DFT results

Within LDA, an uncharged 180° domain wall in an SnS-type monolayer of SiSe (supercell of 10 cells with a pair of walls, initialized on a top-metal row) (remark: not checked against measurements; the walls overlap; the gap closes, so it's sensitive to the k-mesh; the wall may be at a saddle, and functionals differ widely) is found to have a wall line energy γDW (negative values indicate a preference for stripes) of 58.61 meV/Å. an uncharged 180° domain wall in an SnS-type monolayer of PbGeTe2 (Ge and Te above, Pb and Te below) (started on a row with a lower metal, two walls per 6 cells) was studied in LDA (remark: not checked against measurements; the wall may be at a saddle, and functionals differ widely), where its wall line energy γDW (negative values indicate a preference for stripes) equals 24.71 meV/Å and its maximum polar displacement between domain walls normalized to the single-domain value equals 0.95. an uncharged 180° domain wall in an SnS-type monolayer of GeSe (at +2% strain along the armchair axis with the other axis held, started on a row with an upper metal, two walls per 10 cells) was studied in r2SCAN+rVV10 (remark: not checked against measurements; the wall may be at a saddle, and functionals differ widely), where its wall line energy γDW (negative values indicate a preference for stripes) equals 190.48 meV/Å, its width of the domain wall from the steepest gradient between rows equals 4.3 Å and its maximum polar displacement between domain walls normalized to the single-domain value equals 1.08. an uncharged 180° domain wall in an SnS-type monolayer of Ge2STe (Ge and S above, Ge and Te below) (started on a row with a lower metal, two walls per 10 cells) was studied in r2SCAN+rVV10 (remark: not checked against measurements; the wall may be at a saddle, and functionals differ widely), where its wall line energy γDW (negative values indicate a preference for stripes) equals 122.73 meV/Å, its width of the domain wall from the steepest gradient between rows equals 4.1 Å and its maximum polar displacement between domain walls normalized to the single-domain value equals 0.99.